tantalum iridium boride (TaIrB) (Pnma, no. 62); r2SCAN; V/N 12 Å^3/atom
copper rhenium nitride (CuReN2) (P63/mmc, no. 194); HSE06; calculated smallest direct gap 1.39 eV
nickel tin oxide (NiSn2O5) (Pmn21, no. 31); r²SCAN+U+rVV10; max. atomic moment 1.65 Bohr magnetons; μ_0M_s 0.00 T; energy by which FM order is favored over the best competing order -42 meV per magnetic atom
ScVCoB6 (Pbam); r2SCAN; formation energy -0.7 eV atom⁻¹
AuNbSbTe4 (Cmcm, no. 63); r²SCAN+rVV10; total magnetic moment per atom 0.0 μB per atom
molybdenum oxide (Mo2O3) (P63/mcm, no. 193); r²SCAN+U; V/N 12 Å^3/atom
indium tin selenide (In2SnSe) (R3m, no. 160), (11-20)-oriented surface; r²SCAN+rVV10; work function 4.2 eV
calcium yttrium manganese carbide (CaYMnC2) (Pnma, no. 62), (010)-oriented surface; r2SCAN; surface energy 1.2 J/m^2
GeB2Se5 (P42/mcm, no. 132); r²SCAN+rVV10; formation energy -0.1 eV atom⁻¹
cerium rhenium ruthenium boride (CeReRuB6) (Imm2, no. 44), (130)-oriented surface; r2SCAN; surface energy 2.3 J/m^2
Zn3O (Cmcm); r2SCAN; total magnetic moment per atom 0.0 μB per atom
vanadium ruthenium silicide (VRu8Si7) (Pm-3m, no. 221); r2SCAN; calculated band-gap energy 0.0 eV